DFT results

| compound | case | method | remark | vibrational frequency of O in the fixed host (lowest of three modes) [cm⁻¹] | vibrational frequency of O in the fixed host (middle of three modes) [cm⁻¹] | vibrational frequency of O in the fixed host (highest of three modes) [cm⁻¹] |
|---|---|---|---|---|---|---|
| additional O atom in a-Ni50Zr50 | in one cell, at the highest saddle of the easiest endless path, with nearby atoms Ni 1.92, Zr 2.06, Zr 2.10, Zr 2.17 Å away | r2SCAN | a learned potential made the glass; no mode is imaginary here, as the unstable one also moves the host | 225 | 375 | 523 |
| additional O atom in a-Cu50Zr50 | one supercell, lowest-energy site, neighbors Zr 2.18, Zr 2.23, Zr 2.28, Zr 2.34, Zr 2.36, Zr 2.49 Å | r2SCAN | a learned potential made the glass | 287 | 351 | 443 |